Task: estimate the r²SCAN+U shifted to the HSE06 gap result for CuFeRhO4 [C2221].
Answer: calculated absorption onset relative to the band gap 0.22 eV, energy at which direct absorption first reaches 10 per micrometre 2.19 eV, α_direct at λ = 589 nm 0.00 per μm and η_max of an ideal 0.5 μm thick solar cell (direct transitions only) 17.9 %

Q: What does r²SCAN shifted to the HSE06 gap give for BaLaZrN3 [P21/m]?
A: The calculated absorption onset relative to the band gap is 0.21 eV, the energy at which direct absorption first reaches 10 per micrometre is 2.50 eV, the α_direct at λ = 589 nm is 3.8 per μm and the η_max of an ideal 0.5 μm thick solar cell (direct transitions only) is 21.6 %.

Q: What does r²SCAN+rVV10 shifted to the HSE06 gap give for K3VS4 [Pnma]?
A: The calculated absorption onset relative to the band gap is 0.19 eV, the energy at which direct absorption first reaches 10 per micrometre is 2.92 eV, the α_direct at λ = 589 nm is 0.00 per μm and the η_max of an ideal 0.5 μm thick solar cell (direct transitions only) is 7.0 %.

Task: estimate the r²SCAN+rVV10 shifted to the HSE06 gap result for PrGdCl3 [C2/m] (remark: 4f levels left out).
Answer: calculated absorption onset relative to the band gap 0.02 eV, energy at which direct absorption first reaches 10 per micrometre 1.42 eV, α_direct at λ = 589 nm 25 per μm and η_max of an ideal 0.5 μm thick solar cell (direct transitions only) 32.2 %